Computed values

formula	space group	method	result	experiment
orthorhombic Ni(OH)2 (nickel hydroxide)	Pmn2_1	r2SCAN+U+rVV10	density 4.19 g/cc; energy above the lowest-energy combination of other phases 43 meV atom⁻¹	Ni(OH)2 (theophrastite, P-3m1): density 3.95 g/cm³ (calculated from X-ray cell)
cubic AgBa2TaO6	Fm-3m	r²SCAN	E_f -2.45 eV/atom	-
rhombohedral Na3Cr4O8	R3m	r²SCAN	E_f -2.25 eV/atom	-
beta-Cr2N	P-31m	GGA-PBE	E_f -0.39 eV/atom	formation enthalpy -114.7 kJ/mol, or -0.3963 eV/atom (298 K)
ZrIBr	R3m	r2SCAN+rVV10	cell volume per atom 27.9 A^3/atom	-
rhombohedral K3As7	R3	r²SCAN	E_f -0.39 eV/atom	-
CaSi6	Cmcm	r²SCAN	E_f -0.04 eV/atom	-
monoclinic Ac2NiPdO6	C2/m	r2SCAN+U	E_f -2.42 eV/atom	-
orthorhombic K2CuSb	Cmcm	HSEsol	calculated energy band gap 1.71 eV	-
Ni2In-type rubidium sulfide	P6_3/mmc	r²SCAN	high-frequency dielectric constant ε_∞ (r2SCAN) 3.52	-
hexagonal NiSe (nickel selenide)	P6_3/mmc	r²SCAN	E_f -0.32 eV/atom	NiSe (phase not stated): formation enthalpy -14.1 kcal/mol (298 K)
Na2BaWO5	Ama2	r²SCAN	density 5.21 g/cc; energy above the lowest-energy combination of other phases 68 meV atom⁻¹; cohesive energy of the solid 5.39 eV/atom	-